DFT results

r2SCAN run on GaMo2Ti [Ama2] finished: atomic volume = 15 Å³ per atom
r2SCAN + spin-orbit coupling run on C7H12ClNO3S [P-1] finished: Eg (r2SCAN+SOC) = 3.43 eV
r2SCAN run on Sc4Rh2CuGa [R-3m] finished: atomic volume = 17 Å³ per atom
r2SCAN run on Ag3CuSc4 [P4/mmm] finished: atomic volume = 19 Å³ per atom
r2SCAN+U run on V2TaMnO8 [Cmmm] finished: manganese electric field gradient (Vzz) = 4.72 ×10²¹ V/m², EFG asymmetry (Mn) = 0.14, magnitude of the Mn quadrupole coupling constant = 37.6 MHz, highest ν_NQR(Mn) = 11.3 MHz, tantalum electric field gradient (Vzz) = -17.8 ×10²¹ V/m², EFG asymmetry (Ta) = 0.69
r2SCAN run on Sc5AuGa4 [P4/mmm] finished: imaginary part of the interband dielectric function at 3 eV = 14, imaginary part of the interband dielectric function at 5 eV = 8.8
r2SCAN run on Zr5ScC6 [C2/m] finished: Zr–C nearest-neighbor distance = 2.34 Å, Sc–C nearest-neighbor distance = 2.37 Å
r2SCAN+rVV10 run on C2H12F5N6Sb [C2/m] finished: 2p-projected electron count per N site in the occupied bands = 4.2, barycentre of the filled part of the N 2p band referenced to the valence band edge Ev = -4.93 eV, 1s-projected electron count per H site in the occupied bands = 0.5, barycentre of the filled part of the H 1s band referenced to the valence band edge Ev = -7.38 eV, 2p-projected electron count per F site in the occupied bands = 5.6, barycentre of the filled part of the F 2p band referenced to the valence band edge Ev = -3.15 eV